crystal & case & theory & remark & result \\
\hline
oxidation of the Si-Si linkage in Si(SiH$_3$)$_3$-SiH$_3$ (a molecular model of silicon) in aqueous media with H$_2$O$_2$ as the oxidant & stepwise oxidation mechanism, 3 additional explicit waters, etchant concentration 1 mol/L & PBE0-D3(BJ)/SMD//B3LYP-D4 & this method missed its lab check & Gibbs energy of the reactant complex relative to the separated reactants (25 °C) 29.3 kJ/mol; Gibbs energy of the intermediate relative to the separated reactants (with the bond whole, 25 °C) 97.6 kJ/mol; Gibbs energy of the second transition state relative to the separated reactants (Si-O forms, Si-Si breaks, O-O breaks and H transfer, 25 °C) 115.2 kJ/mol; Gibbs energy of the product complex relative to the separated reactants (25 °C) -413.7 kJ/mol \\
splitting of the Sn–N bond of Sn(OH)$_3$-NHSn(OH)$_3$ (a molecular model of the oxidised surface of tin nitride) on reaction with HCl in water & 3 additional explicit water molecules, 1 M preassociated etchant, incoming ligand binds to the metal first & ωB97M-V/SMD//B3LYP-D4 & this method missed its lab check; includes the metal's uptake of water; the metal may hold too few waters; forms with a further bridge, which can be much lower, were left out & Gibbs energy of the reactant complex relative to the separated reactants (25 °C) -111.4 kJ/mol; Gibbs energy of the first transition state relative to the separated reactants (Sn-Cl forms, 25 °C) -93.6 kJ/mol; Gibbs energy of the intermediate relative to the separated reactants (with the bond whole and a new group other than water on the metal, 25 °C) -131.2 kJ/mol; Gibbs energy of the second transition state relative to the separated reactants (Sn-N breaks, 25 °C) -79.4 kJ/mol; Gibbs energy of the product complex relative to the separated reactants (25 °C) -126.8 kJ/mol \\
Si–O bond cleavage in the silicon cluster model SiH(SiH$_3$)$_2$-OH by HF in aqueous solution & 3 additional explicit H₂O, etchant at 1 mol L⁻¹, associative reaction path & PBE0-D3(BJ)/SMD//B3LYP-D4 & this method missed its lab check & Gibbs energy of the reactant complex relative to the separated reactants (25 °C) 17.1 kJ/mol; Gibbs energy of the intermediate relative to the separated reactants (adduct, 25 °C) 58.9 kJ/mol; Gibbs energy of the product complex relative to the separated reactants (25 °C) 14.0 kJ/mol \\
Ge–Si bond-breaking step for Ge(OSiH$_3$)$_3$-SiH$_3$ + HF$_2$⁻ in aqueous solution (cluster model of the SiGe underlying the native oxide) & 3 additional explicit H₂O, etchant at 1 mol L⁻¹, associative reaction path & LC-ωPBE-D3(BJ)/SMD//B3LYP-D4 & this method missed its lab check & Gibbs energy of the reactant complex relative to the separated reactants (25 °C) 28.7 kJ/mol; Gibbs energy of the first transition state relative to the separated reactants (Ge-F forms and 2 H transfers, 25 °C) 40.7 kJ/mol; Gibbs energy of the first intermediate relative to the separated reactants (adduct, 25 °C) 29.5 kJ/mol; Gibbs energy of the second transition state relative to the separated reactants (Ge-F forms and H transfer, 25 °C) 82.7 kJ/mol; Gibbs energy of the second intermediate relative to the separated reactants (adduct, 25 °C) 76.9 kJ/mol; Gibbs energy of the third transition state relative to the separated reactants (Ge-Si breaks and H transfer, 25 °C) 185.2 kJ/mol \\